With DFT (PBEsol), we obtain for B8Sc3Y in P6/mmm, hexagonal an elastic constant C33 of 370.5 GPa, an elastic constant C44 of 181.6 GPa, a highest zone-centre vibration of the computed cell of 776.2 cm⁻¹, an energy of mixing from YB2 and ScB2 in the P6/mmm structure of 23.14 meV/atom, a Poisson's ratio (Hill average) of 0.131 and a longitudinal speed of sound in a polycrystal of 10.33 km/s.
Calculations on C3Hf2Zr in P-3m1, trigonal with DFT (PBEsol) yield an elastic constant C33 of 467.6 GPa, an elastic constant C44 of 195.5 GPa, a Poisson's ratio (Hill average) of 0.205, a longitudinal speed of sound in a polycrystal of 6.738 km/s, a transverse speed of sound in a polycrystal of 4.104 km/s and an elastic Debye temperature of 583.3 K.